DFT results

When In3Se2S (Cm, monoclinic) is calculated with rev-vdW-DF2, the harmonic average of the effective mass of holes over crystal directions is 0.117 mₑ.

When the (111) surface of vacancy-ordered double perovskite Rb2PdCl6 (Fm-3m) (5.7 Å film) is calculated with SCAN (remark: doubtful: it includes the strain energy of another functional's geometry), the γ_surf is 0.11 J/m^2.

When Si3SnC2 (P321, trigonal) is calculated with SevenNet-l3i5 (machine-learned potential), the Hill shear modulus is 51.72 GPa, the VRH-averaged elastic modulus E is 134.9 GPa, the highest zone-center phonon frequency of the computed cell is 992.6 cm^-1, the E_mix (ref. SiSn and SiC, both P-6m2) is 217.0 meV atom⁻¹, the Poisson's ratio (Voigt–Reuss–Hill average) is 0.304 and the polycrystalline longitudinal elastic wave velocity vl is 6.603 km s⁻¹.

When InAl2PAs2(010) surface (Cm, monoclinic) (8.1 Å thick) is calculated with GGA-PBEsol, the γ_surf is 0.74 J/m^2.